With MACE-MPA-0 (machine-learned potential), we obtain for ordered Al0.8Ga0.2 in I4/m (remark: without LO-TO splitting) a highest-frequency Γ mode without LO–TO splitting of 236 1/cm.
Calculations on Rb5KO2Te in P4/mmm with WC yield a m_e* of 0.36 m_e.
Calculations on Sc2PC in R-3m with HSE06 yield an elastic stiffness c13 of 65.63 GPa, an elastic stiffness c33 of 245.7 GPa, an elastic stiffness c44 of 81.57 GPa, a Poisson's ratio ν_H in the Hill approximation of 0.277, a longitudinal sound velocity v_l (polycrystalline) of 7.721 km s⁻¹ and a S-wave velocity of the polycrystalline material of 4.288 km s⁻¹.
With optPBE-vdW, we obtain for TaMnIrAl in F-43m (+1.5% uniaxial strain along [111]) a volume per atom of 14.5 A^3/atom.